{"compound": "α-Ge", "system": "(111) face, slab thickness 16.3 Å, H-passivated", "method": "DFT (r2SCAN)", "theoretical band gap [eV]": 0.70}
{"compound": "Ni2GeSi", "space_group": "Pmm2", "system": "(110) face, slab thickness = 6.8 Å", "method": "DFT-PBE", "remark": "doubtful: it includes the strain energy of another functional's geometry", "specific surface energy [J/m2]": 0.86}
{"compound": "BaSi", "space_group": "Cmcm", "system": "(001) face, slab thickness = 22.5 Å", "method": "rSCAN", "Fermi-level density of states [states/eV per atom]": 0.266}
{"compound": "NbTaAsP", "space_group": "Imm2", "method": "PET-OMat-S (machine-learned potential)", "arithmetic mean of the Voigt and Reuss shear moduli [GPa]": 100.9, "isotropic Young's modulus in the Voigt–Reuss–Hill (VRH) scheme [GPa]": 255.2, "Hill-averaged Poisson ratio": 0.265, "aggregate compressional wave velocity VP [km/s]": 5.815, "S-wave velocity of the polycrystalline material [km/s]": 3.289, "θD^el [K]": 424.4}
{"compound": "MgCdS2", "system": "(11-20) film, about 8 Å thick ({110} on the underlying cubic axes)", "method": "DFT (r2SCAN)", "electron affinity (EA) [eV]": 3.63}
{"compound": "quartz-type GeO2", "system": "(0001) face, slab thickness = 5.7 Å", "method": "DFT-PBE", "specific surface energy [J/m2]": 1.52}
{"compound": "AgAuNb2Sc2", "space_group": "Cm", "system": "(010) face, slab thickness = 4.5 Å", "method": "DFT-PBE", "density of states within about 0.2 eV of the Fermi energy [states/eV per atom]": 0.995}
{"compound": "MgCaGe2Si2", "space_group": "R3m", "system": "(11-20) face, slab thickness = 5.8 Å", "method": "DFT-PBE", "theoretical band gap [eV]": 0.00}
{"compound": "Li2CdZnP2", "space_group": "R3m", "system": "Al substituting for Zn, under +2% of biaxial strain in the (0001) plane ({111} on the underlying cubic axes), 1 in 4", "method": "AM05", "remark": "doubtful", "substitution energy [eV]": 0.78}
{"compound": "HfIn2MgO6", "space_group": "P-3m1", "system": "(11-20) face, slab thickness = 5.2 Å", "method": "DFT (r2SCAN)", "mean nearest-neighbour distance [angstrom]": 2.048, "geometric slab thickness excluding atomic radii [angstrom]": 3.930, "minimum distance between any two atoms [angstrom]": 1.991}
{"compound": "GaCa3SrLiAs4", "space_group": "Cm", "method": "DFT-PBE", "formation energy [eV per atom]": -1.01}
{"compound": "Ga2In6PAs7", "space_group": "Pm", "system": "Ge atom occupying an As lattice site (GeAs) (site 2 of 7), 1 of 14 replaced", "method": "DFT (LDA)", "remark": "doubtful: the moment doesn't fit the electron count, so bands are partly filled on this k-mesh", "net spin magnetisation per cell [μ_B]": 0.505, "maximum atom-resolved spin moment [μ_B]": 0.134}
{"compound": "Mo3SeS2Te3", "system": "isolated sheet", "method": "rSCAN", "CBM effective mass [m₀]": 0.60}
{"compound": "AgAu", "space_group": "P-6m2", "system": "(11-20) face, slab thickness = 8.7 Å", "method": "MACE-MPA-0 (machine-learned potential)", "specific surface energy [J/m2]": 0.82}
{"compound": "In3Ga2P3As2", "space_group": "Cm", "system": "Pb substituting for In (site 2 of 3), 1 in 9", "method": "DFT-PBE", "remark": "doubtful", "substitution energy [eV]": 1.24}
{"compound": "CsCl-type CoSi", "space_group": "Pm-3m", "method": "DFT-PBE", "net magnetization [μ_B/atom]": 0.28}
{"compound": "Ba2N", "space_group": "R-3m", "system": "(11-20) face, slab thickness = 9.8 Å", "method": "AM05", "work function φ [eV]": 0.41}
{"compound": "Ni2CoSi6", "space_group": "P-3m1", "system": "Al atom occupying a Si lattice site (AlSi) (next to 3 Co, 1 Ni and 6 Si), 1 of 24 replaced", "method": "DFT-PBEsol", "density of states within about 0.4 eV of the Fermi energy [states/eV per atom]": 0.215}
{"compound": "In3GaP4", "space_group": "P-4m2", "system": "neutral Ga vacancy, under +1.6% of biaxial strain in the (001) plane (on the ordered crystal's own axes), 32-atom cell", "method": "PBEsol+D3", "remark": "doubtful", "net spin magnetisation per cell [μ_B]": 0.004, "maximum atom-resolved spin moment [μ_B]": 0.001}
{"compound": "PdSbSe", "space_group": "P2_13", "system": "(001) face, slab thickness = 9.5 Å", "method": "PET-OMat-S (machine-learned potential)", "specific surface energy [J/m2]": 0.39}
{"compound": "Mo3GeSi5", "space_group": "Cm", "method": "DFT-PBEsol", "theoretical band gap [eV]": 0.00}
{"compound": "Zn6SeSTe4", "space_group": "C222", "method": "DFT-PBE", "hole effective mass (harmonic mean over directions) [m₀]": 0.195, "arithmetic mean of the Voigt and Reuss shear moduli [GPa]": 24.03, "isotropic Young's modulus in the Voigt–Reuss–Hill (VRH) scheme [GPa]": 61.86, "highest zone-center phonon frequency of the computed cell [cm^-1]": 255.1, "mixing energy relative to Zn3STe2 and Zn3SeTe2 in the I-4m2 structure [meV/atom]": -0.273, "Hill-averaged Poisson ratio": 0.287}
{"compound": "2H-SiC", "space_group": "P63mc", "system": "(10-10) surface, 21.4 Å film, hydrogen-capped", "method": "HSE06@PBE", "theoretical band gap [eV]": 3.42, "experimental value": "bulk SiC (2H, P63mc): band gap = 3.2 eV"}
{"compound": "Ti", "system": "slab cut parallel to the (10-10) plane, slab thickness of about 11 Å", "method": "DFT-PBE", "work function φ [eV]": 3.51}